Within ωB97X-D3(BJ), the gas-phase oxidative addition TaHCp2 + HCl → TaH2Cp2Cl (remark: the path may end in a higher isomer of the product) is found to have a Cl-H distance (broken bond, in the product) of 3.86 Å, a Cl-H Mayer bond order (broken bond, in the product) of 0.00, a Ta-Cl distance (new bond in the product) of 2.49 Å, a Ta-Cl Mayer bond order (new bond in the product) of 0.84, a Ta-H distance (new bond in the product) of 1.72 Å and a Ta-H Mayer bond order (new bond in the product) of 0.84.